First-principles data

2H-MoSe2 (P63/mmc), neutral Se vacancy, 24-atom cell by DFT (LDA) -> calculated energy gap between occupied and unoccupied states 0.196 eV